Calculated properties

1. bare Cu(111), reaction [CO2]H* + RuO4 → [CO2]ORuO2(OH)* at a full inhibitor layer of HCOOH (bound by HCOOH → CHO2* + ½ H2; 6.7 per nm²), 1.48 nm² cell: r2SCAN+rVV10 q$_{Bader}$ of the reacting C atom at the transition state 1.67 e, q$_{Bader}$ of the reacting H atom at the transition state 0.43 e
2. clean (0001) surface of ruthenium, reaction Ru(tmm)(CO)3 → Ru(tmm)(CO)2* + CO* (Ru(tmm)(CO)3 = tricarbonyl(trimethylenemethane)ruthenium) at a full inhibitor layer of pivalic acid (bound by tBuCOOH → C5H9O2* + ½ H2; 3.8 per nm²), less one molecule per cell,, 1.57 nm² periodic slab model: r2SCAN+rVV10 (remark: the inhibitors move aside, over an unknown barrier) q$_{Bader}$ of the reacting C atom at the transition state 0.66 e
3. clean (110) surface of molybdenum, reaction Mo(CO)6 → Mo(CO)5* + CO* at a full inhibitor layer of 1,3-dimethylimidazol-2-ylidene (bound by IMe → C5H7N2* + ½ H2; 2.6 per nm²), 1.54 nm² periodic slab model: r2SCAN+rVV10 (remark: an unconfirmed saddle; the inhibitors move aside, over an unknown barrier) q$_{Bader}$ of the reacting C atom at the transition state 0.20 e
4. clean (110) surface of tungsten, reaction iPrOH → C3H7O* + H* (by C-H scission; iPrOH = isopropanol), 1.13 nm² periodic slab model: r2SCAN+rVV10 q$_{Bader}$ of the reacting C atom at the transition state -0.23 e, q$_{Bader}$ of the reacting H atom at the transition state -0.15 e